Calculated properties

compound, space group, case, theory, remark, result
amorphous In-Ga-Zn oxide (In:Ga:Zn = 10:1:1), -, "In atom (bonded to 6 O; 3.84 Å from the defect) at an O vacancy holding one H (charge -1; as H on metal; the missing O was bonded to 4 In; nearest metals In at 1.7 Å, In at 1.9 Å, In at 2.2 Å, In at 3.1 Å and In at 3.7 Å)", r2SCAN, "such values missed their lab check, which had only other elements; a learned potential made the glass; it may ionize in a larger cell; metals trap two of the electrons, and in HSE06 such forms are almost never as stable as charge +1", quadrupole coupling C_Q of ¹¹⁵In -137 MHz; field-gradient asymmetry η 0.89
amorphous SiO2 surface bearing 4.1 OH groups per nm², -, "reaction O-H* + Hf(NEtMe)4 → O-Hf(NEtMe)3* + HNEtMe (Hf(NEtMe)4 = tetrakis(ethylmethylamido)hafnium) at a full inhibitor layer of butylphosphonic acid (bound by BuPO3H2 + OH* → PC4H10O3* + H2O; 3.4 per nm²), less one molecule per cell,, in-plane cell area 1.45 nm², pressure of the gas 10 Pa", transition-state theory on optB88-vdW//r2SCAN+rVV10, not checked against measurements; an unconfirmed saddle; one patch of a glass that a learned potential made; the slab has a lower form; with estimated vibrations, log10 of the rate constant of the reaction from the adsorbed state in s⁻¹ (250 °C) 4.7
N(CH3)3 adsorbed on Mo(110), -, in-plane cell area 1.12 nm², rev-vdW-DF2, -, work function (3.6 per nm²) 2.55 eV; mean Bader charge per adsorbate (3.6 per nm²) -0.09 e
gas-phase dissociation InMe2(CF3) → InMe2 + CF3, -, -, CCSD(T)//ωB97X-D3(BJ), not checked against measurements, bond dissociation energy at 0 K 2.85 eV
monoclinic (P21/c) HfO2 with Sc on 9.38% of the cation sites and P on 9.38% of the cation sites, -, "stress-free, one quasi-random Hf26Sc3P3O64 cell", r2SCAN, not checked against measurements, shortest edge of the pseudocubic cell 5.106 Å; middle edge of the pseudocubic cell 5.130 Å; longest edge of the pseudocubic cell 5.335 Å
dissociative electron capture by gaseous VO(NH2)3 to form the VO(NH2)2⁻ anion and neutral NH2, -, -, B2GP-PLYP-D3(BJ)//ωB97X-D3(BJ), not checked against measurements, thermochemical threshold energy at 0 K 2.91 eV
diamond cubic elemental silicon, Fd-3m, "Fe_i-B_Si complex, charge +1, spin 2, about Cs symmetry, nucleus: Si with 4 Si at 2.37 to 2.45 Å and 1 Fe at 2.49 Å, 2.49 Å from the atom with the most spin", r2SCAN on HSE06 geometries, the isotropic part lacks core polarization, isotropic ²⁹Si hyperfine coupling a -8.91 MHz; axial ²⁹Si hyperfine coupling b (A∥ = a + 2b) -1.29 MHz
atomic Zn adlayer on W(110), -, in-plane cell area 1.14 nm², rev-vdW-DF2, not checked against measurements, mean adsorption energy per adsorbate (negative if bound) (0.9 per nm²) -1.50 eV; mean adsorption energy per adsorbate (negative if bound) (14.1 per nm²) -1.88 eV; mean adsorption energy per adsorbate (negative if bound) (17.6 per nm²) -1.64 eV; mean adsorption energy per adsorbate (negative if bound) (18.4 per nm²) -1.60 eV